DFT results

Formula, Symmetry, Functional, Volume per atom [Å³/atom]
CsWF₇ (cesium heptafluorotungstate(VI)), #205, r2SCAN+U, 16.7